| compound | space group | system | theory | ionization energy [eV] | expt. |
|---|---|---|---|---|---|
| (010) KP$_4$N$_7$ surface | No. 31 | - | r²SCAN | 5.95 | - |
| (10-1) AuLiO$_2$ surface | No. 12 | - | r²SCAN+rVV10 | 6.22 | - |
| (110) CsFeC$_3$N$_3$ surface | No. 225 | treated as non-magnetic | r²SCAN+rVV10 | 5.81 | - |
| (010) GaBe$_2$AsTe$_2$ surface | No. 44 | - | r²SCAN+rVV10 | 5.21 | - |
| (100) SiO$_2$ surface | No. 12 | - | r²SCAN+rVV10 | 6.77 | SiO2 (amorphous): ionisation energy 9.4 eV |
| K2Mg2(SO4)3 | P213 | (110) surface | r²SCAN | 7.41 | - |
| (001) high-temperature BaSiO$_3$ surface | - | - | r²SCAN+rVV10 | 5.19 | - |
| (010) BeRaSe$_2$ surface | No. 14 | - | r²SCAN+rVV10 | 4.97 | - |